HISS predicts that Mg_Si in beta-silicon nitride (total spin moment of 1 μB in the -1 charge state and 0 μB in the -2 charge state) (remark: such values missed their lab check) has a FWHM at 0 K of the luminescence from electron capture by a centre of charge -1 of 0.71 eV and a FWHM at 0 K of the luminescence from hole capture by a centre of charge -2 of 0.65 eV.

DD-r2SCAN predicts that Rh_Si in 4H-silicon carbide (hexagonal Si site, spin moment 1 μB in charge state 0 and 2 μB in charge state -1) (remark: such values missed their lab check) has a FWHM at 0 K of the luminescence from electron capture by a centre of charge 0 of 0.38 eV and a FWHM at 0 K of the luminescence from hole capture by a centre of charge -1 of 0.37 eV.

HSE06 predicts that Se_O in baddeleyite-type hafnia (O site type: 3 × Hf at mean 2.08 Å, spin polarization 0 μB at q = +2 and 1 μB at q = +1) (remark: it has rearranged away from the named sites; one charge is never the lowest (negative U); the host also self-traps holes; such values missed their lab check) has a FWHM at 0 K of the luminescence from hole capture by a centre of charge +1 of 0.50 eV.

DD-r2SCAN gives Na_Ga in wurtzite gallium nitride in P6_3mc, #186 (total spin moment of 2 μB in the 0 charge state and 1 μB in the -1 charge state) (remark: such values missed their lab check) a FWHM at 0 K of the luminescence from electron capture by a centre of charge 0 of 0.40 eV and a FWHM at 0 K of the luminescence from hole capture by a centre of charge -1 of 0.34 eV.

HSE06 gives Pd on Si's site in diamond cubic Si in Fd-3m (net spin 1 μB at charge +1 and 0 μB at charge 0) (remark: the spin is unsure; such values missed their lab check) a FWHM at 0 K of the luminescence from hole capture by a centre of charge 0 of 0.11 eV.

HISS gives Cd on Si's site in alpha-quartz SiO2 in P3221 (net spin 1 μB at charge +1 and 0 μB at charge 0) (remark: it has rearranged away from the named sites; the same atoms are lower as another defect; such values missed their lab check) a FWHM at 0 K of the luminescence from electron capture by a centre of charge +1 of 0.62 eV.

HISS gives Ir on Ga's site in InGaZnO4 in P2/m (with its cations ordered, net spin 0 μB at charge +2 and 1 μB at charge +1) (remark: such values missed their lab check) a FWHM at 0 K of the luminescence from electron capture by a centre of charge +2 of 0.57 eV.